crystal; symmetry; functional; computed excess of the least direct gap over the band gap in TASK [eV]
thorium nitride bromide (ThNBr); P4/nmm; TASK; 0.23
HfMgN₂; R-3m; TASK; 1.24
Cs3BrCl2; P4/mmm; TASK; 0.00
TaYON₂; Ama2; TASK; 0.63
ZnIn2Ga2O7; P63mc; TASK; 0.00
ordered Cs₀.₅Li₀.₅Cl; P4/nmm; TASK; 0.17
LiAlSiO4; Imma; TASK; 0.00